First-principles data

Compound & Symmetry & Functional & Result \\
\hline
orthorhombic YPd₃Au₄ & Immm, orthorhombic & r²SCAN & mean Y Bader volume 13.0 Å3; mean Pd Bader volume 17.3 Å3; mean Au Bader volume 18.6 Å3 \\
monoclinic K₂TlFeF₆ & P2₁/c, monoclinic & r2SCAN+U & mean K Bader volume 19.7 Å3; mean Tl Bader volume 29.2 Å3; mean Fe Bader volume 7.3 Å3; mean F Bader volume 16.2 Å3 \\
triclinic C₃₄H₂₆O₄ & P1̄, triclinic & r2SCAN+rVV10 & mean C Bader volume 9.8 Å3; mean H Bader volume 6.3 Å3; mean O Bader volume 17.5 Å3 \\
orthorhombic Zr₄In & Imma, orthorhombic & r²SCAN & mean Zr Bader volume 21.2 Å3; mean In Bader volume 27.6 Å3 \\
monoclinic Sr₆P₂ON & C2/m, monoclinic & r2SCAN+rVV10 & mean Sr Bader volume 20.3 Å3; mean P Bader volume 45.1 Å3; mean O Bader volume 16.5 Å3; mean N Bader volume 19.1 Å3 \\
tetragonal RhPt₂Cu & P4/mmm, tetragonal & r²SCAN & mean Rh Bader volume 13.9 Å3; mean Pt Bader volume 16.1 Å3; mean Cu Bader volume 9.9 Å3 \\
orthorhombic YSc₂RhAl₃Si₂ & Amm2, orthorhombic & r²SCAN & mean Y Bader volume 14.9 Å3; mean Sc Bader volume 11.6 Å3; mean Rh Bader volume 32.8 Å3; mean Al Bader volume 9.9 Å3; mean Si Bader volume 29.5 Å3 \\
Sc5Pd2Bi & I4/mcm & r²SCAN & mean Sc Bader volume 13.7 Å3; mean Pd Bader volume 30.4 Å3; mean Bi Bader volume 41.0 Å3 \\
monoclinic Cr₂IrTe₆ & C2/m, monoclinic & r2SCAN+rVV10 & mean Cr Bader volume 12.1 Å3; mean Ir Bader volume 20.1 Å3; mean Te Bader volume 31.0 Å3 \\
rhombohedral Ba₂RhPtGa₆ & R3̄m, rhombohedral & r²SCAN & mean Ba Bader volume 27.6 Å3; mean Rh Bader volume 22.0 Å3; mean Pt Bader volume 27.9 Å3; mean Ga Bader volume 19.4 Å3 \\
monoclinic Cu₂MnO₅ & C2/m, monoclinic & r2SCAN+U & mean Cu Bader volume 10.0 Å3; mean Mn Bader volume 7.5 Å3; mean O Bader volume 14.5 Å3 \\
orthorhombic K₂TlF₅ & Pnma, orthorhombic & r²SCAN & mean K Bader volume 18.1 Å3; mean Tl Bader volume 14.6 Å3; mean F Bader volume 15.0 Å3 \\
Gd2Co2Al & Immm & r²SCAN & mean Gd Bader volume 18.7 Å3; mean Co Bader volume 20.7 Å3; mean Al Bader volume 17.3 Å3 \\
Ti₄GaC₃ MAX phase & - & r²SCAN & mean Ti Bader volume 8.7 Å3; mean Ga Bader volume 22.1 Å3; mean C Bader volume 12.8 Å3 \\
Cs3Li2CeBr8 & P-3m1 & r2SCAN+U & mean Cs Bader volume 42.8 Å3; mean Li Bader volume 3.9 Å3; mean Ce Bader volume 20.5 Å3; mean Br Bader volume 47.2 Å3 \\
C12H11AgF3N3O3S2 & P-1 & r2SCAN+rVV10 & mean Ag Bader volume 21.6 Å3; mean C Bader volume 9.3 Å3; mean O Bader volume 17.3 Å3; mean N Bader volume 13.8 Å3; mean H Bader volume 5.9 Å3; mean S Bader volume 13.5 Å3 \\